{"compound": "free-standing (110) slab of monoclinic (P21/c) ZrO₂ with 7 cation layers", "system": "bare", "method": "HSE06 on r2SCAN+rVV10 geometries", "remark": "not checked against measurements", "surface formation energy (mean of both faces) [J/m²]": 1.56, "relative energy ΔE referenced to monoclinic P21/c bulk [meV per cation]": 535.9, "unsigned vacuum potential jump ΔV_vac between opposite faces [eV]": 0.06}
{"compound": "amorphous HfO₂ with 3.3 Cl per nm² put in place of OH, relative to a starting surface with 6.7 OH per nm²", "system": "1.20 nm² cell", "method": "r2SCAN+rVV10", "remark": "a rebuilt layer, which a real surface needn't reach; one patch of a glass that a learned potential made", "avg. Bader partial charge, added Cl on 1 Hf [e]": -0.72, "mean Cl-Hf bond distance for added Cl coordinated to 1 Hf [Å]": 2.512}